DFT results

[r²SCAN+rVV10] a free-standing (-111) film of 6 cation layers cut from monoclinic (P21/c) ZrO2, bare, doped with 2 Ga for Zr and 1 O vacancy per 44 Å² cell, dopants in the middle layers (remark: not checked against measurements): ΔE_sol per Ga, β-Ga2O3 → m-ZrO2 = 1.330 eV per Ga, absolute change on doping in the vacuum-level difference between the two faces = 0.10 eV